Simulation summary

We ran DFT (r2SCAN) on Ir4HfY2Ge3 (space group P-4m2) and found that its ρλ product along the least favorable axis is 34.5 ×10⁻¹⁶ Ω m².

We ran DFT (r2SCAN) on Cu2Pd8Si (space group C2/m) and found that its ρλ product along the least favorable axis is 22.8 ×10⁻¹⁶ Ω m².

When Ta2ZrN (space group P4/nmm) is calculated with DFT (r2SCAN), the ρλ product along the least favorable axis is 14.4 ×10⁻¹⁶ Ω m².

We ran DFT (r2SCAN) on Pt6Pd2Rh (space group C2/m) and found that its ρλ product along the least favorable axis is 6.36 ×10⁻¹⁶ Ω m².